When Al2B2N3Sb (Amm2) is calculated with LDA (remark: doubtful: it includes the strain energy of another functional's geometry), the heat of formation is -0.36 eV atom⁻¹.
We ran MACE-MPA-0 (machine-learned potential) on a 2D form of Mn2PBiS6 and found that its heat of formation is -0.39 eV atom⁻¹.
We ran PET-OMat-S (machine-learned potential) on CoSbS2Te2 (P-6m2) and found that its heat of formation is 0.07 eV atom⁻¹.
We ran MACE-MPA-0+D3(BJ) (machine-learned potential) on TaNb3Sb4 (Cm) and found that its heat of formation is -0.13 eV atom⁻¹.
We ran PET-OMat-S (machine-learned potential) on Ta6CN2 (C2/m) and found that its heat of formation is -0.79 eV atom⁻¹.
When CaCdC2O6 (R-3) is calculated with LDA, the heat of formation is -2.03 eV atom⁻¹.
We ran PBEsol on NiRu3Si8 (Pm-3m) and found that its heat of formation is -0.38 eV atom⁻¹.
We ran PBEsol on HfSnS4 (Pc) (remark: doubtful: it includes the strain energy of another functional's geometry) and found that its heat of formation is -0.88 eV atom⁻¹.